DFT results

Crystal	Space group	Method	Formation energy [eV/atom]
Cs5P2Br2	Cmce	r²SCAN+rVV10	-1.19
Pd5Cu2Zn2	Cm, no. 8	DFT (r2SCAN)	-0.29
C11H11N3	C2, no. 5	r²SCAN+rVV10	-0.02
Ti4C2Se	Cmcm	DFT (r2SCAN)	-0.98
CaLa2TiO6	R-3, no. 148	DFT (r2SCAN)	-3.55
Hf2MoAg	P4/mmm, no. 123	DFT (r2SCAN)	-0.10
HfTi5Pt6	Cmmm, no. 65	DFT (r2SCAN)	-0.99
Fe3Ni	P4/mmm, no. 123	DFT (r2SCAN)	-0.04